Q: What does r2SCAN give for an In atom (bonded to 7 O; 2.77 Å from the defect) at interstitial H (charge +1; as a hydroxyl; nearest metals In at 2.4 Å, In at 2.8 Å, Zn at 2.8 Å, In at 2.8 Å and In at 2.9 Å) in amorphous 3:1:1 indium-gallium-zinc oxide (remark: not checked against measurements; a learned potential made the glass; without the cell's charged background, about 0.2 eV higher per unit of positive charge; with the core hole its sign may differ)?
A: The initial-state In 1s binding-energy shift (relative to its element's mean in the defect-free film) is 0.49 eV and the initial-state In 1s binding-energy shift (relative to the same atom without the defect) is 0.14 eV.

Task: estimate the HSE06 result for a substitutional Cu atom in c-Si (charge +1, spin 1, about C3v symmetry, nucleus: Si with 4 Si at 2.35 to 2.39 Å, 3.87 Å from the atom with the most spin, mean of 3 alike) (remark: the ground state is unsure; the isotropic part lacks core polarization).
Answer: principal ²⁹Si hyperfine value (smallest in size) -1.68 MHz, principal ²⁹Si hyperfine value (middle in size) -2.10 MHz and principal ²⁹Si hyperfine value (largest in size) -5.86 MHz

Q: What does optB88-vdW on rev-vdW-DF2 geometries give for an ordered monolayer of the carboxylic acid C13H10O2 (R-COOH → RCOO* + ½ H2, R = biphenyl-4-yl) on bare Ru(0001) substrate (coverage 4.54 molecules nm⁻², 2 per surface cell) (remark: not checked against measurements)?
A: The reaction energy per molecule (from the uncoated surface and the gas, negative if favourable) is -2.35 eV.

Task: estimate the HSE06 + Boltzmann transport with a constant mean free path result for L12 TiPt3 [Pm-3m] (r2SCAN structure) (remark: the same calculation in r2SCAN missed its lab check; the mean Hall coefficient's sign depends on the scattering that is assumed; may not be converged).
Answer: ordinary weak-field Hall coefficient at 295 K (negative if electron-like) -26.6 ×10⁻¹⁰ m³/C